First-principles data

Within SevenNet-l3i5 (machine-learned potential), the (110) surface of Mn5Fe2Ni3 [P4/mmm] (4.0 Å film) is found to have a specific surface energy of 1.51 J/m².
Within r2SCAN, a (110) slab of monoclinic Sr₂GeO₄ [#11] (7.9 Å thin film) is found to have a specific surface energy of 1.01 J/m².
A (10-10) slab of hexagonal Sc₃Pd₂In₃ [#189] (12.8 Å thin film) was studied in HISS (remark: doubtful: it includes the strain energy of another functional's geometry), where its specific surface energy equals 1.58 J/m².
Within HSE06, a (001) slab of tetragonal Sr₃Ca₄ [#139] (15.1 Å thin film) (remark: doubtful: it includes the strain energy of another functional's geometry) is found to have a specific surface energy of 0.35 J/m².
Within r2SCAN, a (010) slab of monoclinic SrMg₃SnN₄ [#8] (6.9 Å thin film) is found to have a specific surface energy of 1.58 J/m².
Within WC, a (100) slab of tetragonal Ti₃Sn [#139] (8.0 Å thin film) (remark: doubtful: it includes the strain energy of another functional's geometry) is found to have a specific surface energy of 1.78 J/m².
A (10-11) slab of trigonal HgAs₂ [#164] (11.1 Å thin film) was studied in HSE06 (remark: doubtful: it includes the strain energy of another functional's geometry), where its specific surface energy equals 0.26 J/m².
A (100) slab of cubic Ba₃Pd₄Zn₄ [#217] (7.9 Å thin film) was studied in MACE-MPA-0 (machine-learned potential), where its specific surface energy equals 0.75 J/m².
A (100) slab of tetragonal Pd₂AuIn₂ [#127] (3.7 Å thin film) was studied in PBEsol, where its specific surface energy equals 1.26 J/m².
A (010) slab of orthorhombic Mg₂La₃Pt₂AuIn [#38] (6.6 Å thin film) was studied in r2SCAN, where its specific surface energy equals 1.14 J/m².
Within r2SCAN, the (010) surface of BaAgSbSe3 [P21/m] (6.3 Å film) is found to have a specific surface energy of 0.47 J/m².
Within r2SCAN, a (11-20) slab of rhombohedral MgSn₄Te₅ [#166] (6.6 Å thin film) is found to have a specific surface energy of 0.40 J/m².